Crystal, System, Functional, Remark, Calculated bandgap variation arising from impurity-induced lattice strain alone [eV]
Si (Fd-3m) with Sb on 0.463% of the Si sites (2.3×10²⁰ cm⁻³), "periodic array of neutral dopants, at the undoped r2SCAN lattice", r²SCAN, not checked against measurements, 0.004
GaAs (F-43m) with Si on 3.12% of the As sites (6.9×10²⁰ cm⁻³), "periodic array of neutral dopants, at the undoped r2SCAN lattice", r²SCAN, not checked against measurements, 0.008